Calculated properties

ZnTa2O6 in Pbcn, interstitial Mg / r2SCAN, against HSE06's band edges / deepest defect level measured from the nearest band edge 0.41 eV
chalcopyrite LiGaTe2 in #122 / an optimally tuned hybrid with spin-orbit coupling / calculated band gap Eg 2.71 eV [experimental value: band gap 2.31 eV (chalcopyrite)]
intermetallic W4Mo5 in #139 / r2SCAN meta-GGA / formation enthalpy 0.00 eV/atom
holmium ruthenium germanide HoRuGe in #62 / r2SCAN meta-GGA (remark: 4f moments left out) / total magnetic moment per atom 0.00 μB/atom
magnesium zinc telluride Mg3ZnTe4 in #121 / r2SCAN+rVV10 / shear modulus μ 15 GPa / Young modulus 41 GPa
Tc3Ni in P63/mmc, (0001) surface / r2SCAN meta-GGA / non-dissociative H2O adsorption energy with the r2SCAN functional -0.49 eV
Ti2ZnN in R-3m / r2SCAN meta-GGA / mean specific surface energy of the Wulff polyhedron 1.75 J/m² / fraction of the Wulff shape covered by the predominant {hkl} family 76 % / flatness of the equilibrium crystal habit 1 / elongation of the Wulff shape 1.04 / Wadell sphericity of the Wulff polyhedron 0.87 / formation energy E_f of 5 nm NPs -0.942 eV/atom
ZnSnSbAs in #9 / r2SCAN+rVV10 / total magnetic moment per atom 0.00 μB/atom
Cs2Sn2ICl5 in #38 / r2SCAN+rVV10 / formation enthalpy -1.58 eV/atom
hafnium telluride Hf3Te in #129 / r2SCAN meta-GGA / incompressibility 47 GPa
Mg5Al2 in Ibam, (110) surface / r2SCAN meta-GGA / work function Φ 3.84 eV
Al2SnO5 in Cmcm, N on O's site / r2SCAN, against HSE06's band edges / deepest defect level measured from the nearest band edge 1.91 eV / acceptor transition level of the dopant relative to the valence-band maximum 1.91 eV
titanium zinc nitride Ti4ZnN2 in #63, (130) facet / r2SCAN meta-GGA / non-dissociative NH3 adsorption energy with the r2SCAN functional -1.13 eV
bismuth indium sulfide BiInS2 in #11 / HSE06 hybrid DFT / calculated Eg (direct) 0.25 eV / density 6.00 g/cm3 / signed distance to the hull of all other phases (positive above) 24 meV atom⁻¹
(NO2)8NbSb7F48 in Immm / optB86b-vdW / calculated band gap Eg 3.41 eV
lithium yttrium nitride Li3YN2 in #206 / r2SCAN meta-GGA / shear modulus μ 47 GPa / Young modulus 120 GPa
Zn2SnGeN4 in #31 / HSE06 hybrid DFT / formation enthalpy -0.11 eV/atom
tin tantalum niobium oxide SnTaNbO6 in #9 / r2SCAN meta-GGA / formation enthalpy -2.67 eV/atom
strontium aluminum oxide Sr12Al14O33 in #82, Cu interstitial (Cu_i) / r2SCAN, against HSE06's band edges / donor ionization energy 0.46 eV / acceptor transition level relative to the valence band maximum 2.37 eV / deepest defect level measured from the nearest band edge 0.46 eV
scandium magnesium nitride Sc3MgN in #221 / r2SCAN meta-GGA / formation enthalpy -0.90 eV/atom
HfTi2 in P6/mmm, (20-21) surface / r2SCAN meta-GGA / work function Φ 3.30 eV
palladium mercury phosphide Pd5HgP in #123 / r2SCAN meta-GGA / volume 15.7 A^3/atom
intermetallic Co2Al in #123 / r2SCAN meta-GGA / incompressibility 183 GPa
Hg2CdSeS2 in #36 / r2SCAN meta-GGA / calculated band gap Eg 0.26 eV
zirconium titanium nitride Zr2TiN2 in #12, Cl interstitial (Cl_i) / r2SCAN meta-GGA (remark: with one N atom pushed out of its site, with the framework broken) / binding energy Eb of one inserted Cl atom -1.03 eV
SrHgS2 in C2/m / HSEsol / total magnetic moment per atom 0.00 μB/atom
PdGeS in #29 / DD-RSH-CAM with spin-orbit coupling / calculated band gap Eg 0.29 eV
Li6Ni9(PO4)8 in #2 / r2SCAN+U / calculated Eg (direct) 4.16 eV
sodium tantalum nitride NaTaN2 in #122, neutral Ta vacancy (V_Ta), Ta-rich chemical potentials / r2SCAN meta-GGA / formation energy E_f 10.18 eV
Zr5Ge3C in #193 / r2SCAN meta-GGA / density 7.11 g/cm3 / signed distance to the hull of all other phases (positive above) -13 meV atom⁻¹ / cohesive energy (E_coh) 6.26 eV/atom / density of states at the Fermi energy 0.58 per eV per atom
V4P3 in Cmcm / r2SCAN meta-GGA / volume 13.2 A^3/atom
thallium tantalum selenide Tl3TaSe4 in #217, (110) facet / r2SCAN+rVV10 / non-dissociative H2 adsorption energy E_ads with the chosen functional -0.09 eV